At the BEEF-vdW level, Cu2CdSiO4 in C2/m shows an energy of formation of -1.33 eV/atom. According to SG4, Ti3AlC2N2 in P3m1 has an energy of formation of -0.95 eV/atom. According to DFT-r2SCAN, Cs₂RuBr₂Cl₄ in I4/mmm (remark: doubtful: the run may have ended in a false, metastable or unconverged electronic or spin state) has an energy of formation of -1.47 eV/atom. At the MACE-MPA-0 (machine-learned potential) level, HgMn₄S₂Te₃ in R3m (remark: not the ground state) shows an energy of formation of -0.26 eV/atom. According to DFT-r2SCAN, InAlBAs₃ in P3m1 has an energy of formation of -0.09 eV/atom. At the LAK level, AlIn₃S₂Se₄ in Cm (remark: doubtful: it includes the strain energy of another functional's geometry) shows an energy of formation of -0.79 eV/atom. According to r²SCAN+SOC, TiPtHg in P4/nmm has an energy of formation of -0.53 eV/atom. According to mBEEF, CsNaCdS2 in I-4m2 has an energy of formation of -1.13 eV/atom.